Within GGA-PBEsol, Co2NiPt3Cu8 (C2) is found to have a density of states within about 0.4 eV of the Fermi level of 0.841 states/eV per atom, a spin polarisation near the Fermi level of -51.35 %, a largest spin moment on one atom of 1.765 μB and an energy of mixing from CoPt2Cu4 and CoNi2Cu4 in the Immm structure of 3.552 meV/atom. Hf18Zr6N11F (Cm) was studied in r2SCAN+D3(BJ)-ATM, where its density of states within about 0.4 eV of the Fermi level equals 0.579 states/eV per atom. Neutral Ge on the Ni site (next to 2 Ge, 4 Ni and 4 Si) in Ni3GeSi2 (P21/m) (24-atom supercell, referenced to the pure elements) was studied in r²SCAN, where its defect formation energy equals 3.68 eV. The (001) surface plane of Zn2NI (Pnma) (d_slab = 11.8 Å) was studied in HISS, where its ionization potential equals 7.11 eV. The (110) surface plane of Y2PdGa (Fm-3m) (d_slab = 12.4 Å) was studied in optB88-vdW, where its work function equals 3.68 eV. Within LDA, a neutral vacant Bi site in PtPdAuBi (F-43m) (32-atom supercell, referenced to the pure elements) (remark: doubtful: it includes the strain energy of another functional's geometry) is found to have a defect formation energy of 1.95 eV. RbNbO3 (R3m) was studied in r²SCAN (remark: doubtful), where its hole mass (harmonic mean over directions) equals 1.778 m_e. Within HSEsol, the (111) surface plane of Ra2Sn (Fm-3m) (d_slab = 4.9 Å) is found to have an ionization potential of 2.37 eV.